First-principles data

Q: What does PBEsol give for MoCr4Ga [F-43m]?
A: The density of states within about 0.2 eV of the Fermi energy is 0.660 states/eV per atom, the polycrystalline shear modulus in the Voigt-Reuss-Hill approximation is 101.7 GPa, the modulus of elasticity (Hill average) is 267.7 GPa, the single-crystal elastic constant C11 is 365.8 GPa, the single-crystal elastic constant C12 is 181.6 GPa and the single-crystal elastic constant C44 is 108.7 GPa.

Q: What does LDA give for PtNO2F6 [Cmmm] (+0.8% [010] uniaxial strain)?
A: The density of states within about 0.2 eV of the Fermi energy is 0.730 states/eV per atom, the spin polarization around the Fermi energy is -55.65 % and the maximum site-projected spin moment is 0.418 μB.

Task: estimate the r²SCAN result for Ti2AuAg [Pmma].
Answer: density of states within about 0.2 eV of the Fermi energy 0.523 states/eV per atom

Task: estimate the M06-SX result for HfIr5Al4 [P4/mmm].
Answer: density of states within about 0.2 eV of the Fermi energy 0.107 states/eV per atom

Task: estimate the HSE06 result for MgIrRhAl [F-43m].
Answer: density of states within about 0.2 eV of the Fermi energy 0.203 states/eV per atom and mean Fermi speed 11.84 10⁵ m/s

Task: estimate the optPBE-vdW result for ZrRuFeSn [F-43m].
Answer: density of states within about 0.2 eV of the Fermi energy 0.196 states/eV per atom, mean Fermi speed 1.903 10⁵ m/s, polycrystalline shear modulus in the Voigt-Reuss-Hill approximation 92.23 GPa, modulus of elasticity (Hill average) 235.8 GPa, single-crystal elastic constant C11 301.4 GPa and single-crystal elastic constant C12 114.9 GPa

Task: estimate the PBEsol+SOC result for Hf4Fe3Ir [P4/mmm].
Answer: density of states within about 0.2 eV of the Fermi energy 0.595 states/eV per atom, maximum site-projected spin moment 0.568 μB and largest single-atom μ_orb (magnitude) 0.016 μB

Q: What does HSE06 give for YCuC [P42/mmc]?
A: The density of states within about 0.2 eV of the Fermi energy is 0.085 states/eV per atom, the polycrystalline shear modulus in the Voigt-Reuss-Hill approximation is 54.26 GPa, the modulus of elasticity (Hill average) is 141.5 GPa, the single-crystal elastic constant C11 is 267.8 GPa, the single-crystal elastic constant C12 is 70.05 GPa and the single-crystal elastic constant C13 is 52.26 GPa.

Q: What does MS-B86bl give for CrRu3 [Pmmn]?
A: The density of states within about 0.2 eV of the Fermi energy is 0.957 states/eV per atom.

Task: estimate the PBEsol result for Ag8Al [C2/m] (remark: doubtful).
Answer: density of states within about 0.2 eV of the Fermi energy 0.250 states/eV per atom

Task: estimate the optB88-vdW result for Hf3Pt [Pm-3n].
Answer: density of states within about 0.2 eV of the Fermi energy 1.118 states/eV per atom

Q: What does r²SCAN give for Na3CrO4 [I-42m]?
A: The density of states within about 0.2 eV of the Fermi energy is 0.272 states/eV per atom, the spin polarization around the Fermi energy is 100 % and the maximum site-projected spin moment is 0.943 μB.